First-principles data

WC predicts that Lu substituting for Zr in MgZrNb2O8 [P2] (1 in 4) has a net spin moment of the cell of 0.994 μB and a largest spin moment on one atom of 0.081 μB. vdW-DF-cx gives a Pd dopant on a Cu site (Pd_Cu) in cubic IrRhCuSi [F-43m] (1-in-8 replacement) (remark: doubtful: it includes the strain energy of another functional's geometry) a substitution energy of 0.98 eV.